Simulation summary

Within HSE06, trigonal Ca₂Nd₂Mn₂O₉ (P321, trigonal) (remark: 4f levels left out) is found to have a computed least direct gap of 4.18 eV.

Within HSE06, Na2MgGeO4 (I-4) is found to have a computed least direct gap of 5.34 eV, a density of 3.23 g/cm³ and an energy above competing phases of 17 meV/atom.

monoclinic Sr₂GdOsO₆ (C2/m, monoclinic) was studied in HSE06, where its computed least direct gap equals 2.35 eV.

La2YTaO5Se2 (Cmcm) was studied in HSE06, where its computed least direct gap equals 2.75 eV.

monoclinic SrCdB₂O₅ (P2₁/c, monoclinic) was studied in HSE06, where its computed least direct gap equals 4.90 eV.

monoclinic CdPtO₂(OH)₂ (C2/c, monoclinic) was studied in HSE06, where its computed least direct gap equals 3.78 eV.

Within HSE06, trigonal strontium bromide (SrBr₂) (P-3m1, trigonal) is found to have a computed least direct gap of 5.51 eV and a computed band gap with spin-orbit coupling of 5.42 eV.

orthorhombic SrLuCuS₃ (Cmcm, orthorhombic) was studied in HSE06, where its computed least direct gap equals 2.49 eV and its computed band gap with spin-orbit coupling equals 2.25 eV.

triclinic Si₁₈S₃₅ (P1, triclinic) was studied in HSE06, where its computed least direct gap equals 3.22 eV.

tetragonal BeZnGe₂As₄ (I-4, tetragonal) was studied in HSE06, where its computed least direct gap equals 1.59 eV and its computed band gap with spin-orbit coupling equals 1.18 eV.

Zn5TeS4 (I-4) was studied in HSE06, where its computed least direct gap equals 2.96 eV and its computed band gap with spin-orbit coupling equals 2.84 eV.

triclinic Al₁₆O₂₃ (P1, triclinic) was studied in HSE06, where its computed least direct gap equals 4.40 eV.

Within HSE06, orthorhombic strontium metasilicate (SrSiO₃) (P2₁2₁2₁, orthorhombic) is found to have a computed least direct gap of 6.71 eV.

monoclinic Ca₂LaGa₃HfSi₂O₁₄ (C2, monoclinic) was studied in HSE06, where its computed least direct gap equals 5.93 eV, its density equals 5.02 g/cm³ and its energy above competing phases equals 14 meV/atom.

Within HSE06, α-silver orthovanadate is found to have a computed least direct gap of 2.42 eV.

monoclinic ZrSn₃O₈ (P2/m, monoclinic) was studied in HSE06, where its computed least direct gap equals 3.39 eV and its computed band gap with spin-orbit coupling equals 3.39 eV.

trigonal RbPt₂IrSe₆ (P-31m, trigonal) was studied in HSE06, where its computed least direct gap equals 2.13 eV.

rhombohedral Sc₃SbS₆ (R-3, rhombohedral) was studied in r2SCAN+rVV10, where its computed least direct gap equals 1.66 eV.

Within HSE06, Ba2AgO3 (Pbcm) is found to have a computed least direct gap of 2.08 eV.

Within HSE06, tetragonal Pr₂TeSe₂ (I-42d, tetragonal) (remark: 4f levels left out) is found to have a computed least direct gap of 1.67 eV.

Zn(NH2)F (P212121) was studied in HSE06, where its computed least direct gap equals 5.52 eV.

Within HSE06, tetragonal GaB₃As₄ (I-42m, tetragonal) is found to have a computed least direct gap of 1.61 eV.

ScSeS (C2/m) was studied in HSE06, where its computed least direct gap equals 1.92 eV and its computed band gap with spin-orbit coupling equals 1.85 eV.

Within HSE06, trigonal ordered Na₁.₅Li₁.₅Sb (P3m1, trigonal) is found to have a computed least direct gap of 1.54 eV.

Within HSE06+D3, triclinic GaClF₂ (P-1, triclinic) is found to have a computed least direct gap of 4.74 eV, a computed band gap with spin-orbit coupling of 4.57 eV, a density of 3.33 g/cm³ and an energy above competing phases of 23 meV/atom.

Within PBEsol, rhombohedral LiSr₃VO₆ (R-3c, rhombohedral) is found to have a computed least direct gap of 1.87 eV.

Within HSE06, monoclinic CaPuO₄ (C2/m, monoclinic) is found to have a computed least direct gap of 1.92 eV, a density of 7.74 g/cm³ and an energy above competing phases of 124 meV/atom.

forsterite (magnesium orthosilicate) was studied in HSE06, where its computed least direct gap equals 6.70 eV, its density equals 3.23 g/cm³ and its energy above competing phases equals -31 meV/atom. In the lab, it shows a band gap of 8.8 eV (forsterite) and a density of 3.22 g/cm³ (forsterite, theoretical density).

hexagonal scandium selenite (Sc₂(SeO₃)₃) (P6₃/m, hexagonal) was studied in HSE06, where its computed least direct gap equals 5.91 eV.

Within HSE06, trigonal Ba₃Si₆O₉N₄ (P3, trigonal) is found to have a computed least direct gap of 6.33 eV and a computed band gap with spin-orbit coupling of 6.05 eV.

trigonal Zr₂(CN₂)N₂ (P-3m1, trigonal) was studied in HSE06, where its computed least direct gap equals 3.34 eV, its density equals 4.77 g/cm³ and its energy above competing phases equals -42 meV/atom.

Within HSE06, monoclinic Ac₂MgSiN₄ (P2₁/m, monoclinic) is found to have a computed least direct gap of 1.87 eV.